| formula | symmetry | system | measured | functional | remark | result |
|---|---|---|---|---|---|---|
| IrCo7 | Fm-3m | - | - | PET-OMat-S (machine-learned potential) | - | lowest q = 0 optical phonon frequency ν_opt (minus sign if imaginary) 91.57 cm^-1 |
| Al5Rh4Ti | P4/mmm, No. 123 | - | - | r2SCAN meta-GGA | - | V/N 13.8 Å^3/atom |
| ordered Cd0.5Hg0.5Se0.5Te0.5 | R3m, No. 160 | +2% biaxial strain in the (0001) plane | - | Stillinger-Weber (force field) | - | V/N 31.6 Å^3/atom |
| FeS6Sc5 | P-31m, No. 162 | - | - | HSE06 hybrid DFT | not the ground state | net spin moment 0.18 μB per atom |
| Hf2NiSi2 | Immm | - | - | r²SCAN+rVV10 | - | N(E) within ~0.2 eV of EF 0.569 states/eV per atom |
| BeNaP | P4/nmm, No. 129 | - | - | DFT-LDA | - | formation enthalpy -0.48 eV per atom |
| TaAg2 | Cmcm | - | - | SevenNet-0 (machine-learned potential) | - | bulk modulus K 123 GPa |
| La4Pt2Cu3Ag3 | Fmm2 | - | - | DFT (PBEsol) | - | formation enthalpy -0.43 eV per atom |
| ordered MnS0.25Se0.75 | Cm, No. 8 | - | - | r²SCAN+rVV10 | not the ground state | largest on-site spin moment 4.541 μB |
| PtS | P42/mmc, No. 131 | - | optical gap 0.8 eV (300 K, direct) | DFT (PBEsol) | - | computed minimum direct band gap 0.428 eV |
| ordered BaSe0.25S0.5Te0.25 | Pmmm, No. 47 | - | - | r²SCAN+D3(BJ)-ATM | without LO-TO splitting | highest optical phonon frequency at Γ 198 cm^-1 |
| GeN3Sr3 | R-3, No. 148 | - | - | optB88-vdW | - | electron effective mass m* 0.96 m_e |